DFT results

CoMoCl₅ (#2) was studied in r²SCAN+rVV10, where its average volume per atom equals 23 Å³/atom.